DFT results

According to rev-vdW-DF2, one substitutional magnesium atom on the molybdenum sublattice 4.6 Å below the hexagonal MoSi2(10-11) surface terminated by silicon has a height of Mg above the clean surface's top atoms of -4.50 Å, a displacement of Mg from the lattice site of 0.06 Å, a distance from Mg to the nearest Si of 2.60 Å, a distance from Mg to the nearest Mo of 3.12 Å, a Bader charge of Mg of 1.54 e and a largest displacement of a host atom of 0.14 Å.